Calculated properties

CCHC(a) → CHC(a) + C(a) on the ruthenium (10-15) surface by RPBE//rev-vdW-DF2 => barrier height from the adsorbed reactant to the transition state 0.87 eV
decomposition of surface-bound SiHCl3 to surface-bound SiHCl2 and chlorine adatom on Mo(321) by r2SCAN+rVV10//rev-vdW-DF2 (remark: the same calculation in rev-vdW-DF2 missed its lab check; it probably has a faster way to split; the saddle is mainly another motion than the bond's breaking; further bonds break past the saddle) => barrier height from the adsorbed reactant to the transition state 0.22 eV, apparent activation barrier, referenced to the gas-phase reactant -0.77 eV